Computed values

| Compound | Space group | System | Method | Remark | Principal component of A(¹⁷O) with the smallest absolute value [MHz] | ¹⁷O principal hyperfine coupling constant (middle by magnitude) [MHz] | Oxygen-17 hyperfine interaction tensor eigenvalue farthest from zero [MHz] | Core-polarisation term of the isotropic ¹⁷O HFCC [MHz] |
|---|---|---|---|---|---|---|---|---|
| monoclinic ZrO2 | P21/c | Al on Zr's site, charge 0, spin 1/2, about C1 symmetry, nucleus: O with 1 Al at 2.11 Å and 2 Zr at 2.32 to 2.34 Å, with the most spin | HSE06 hybrid DFT | a lower, rearranged state exists | 79.8 | 80.9 | -308 | 111 |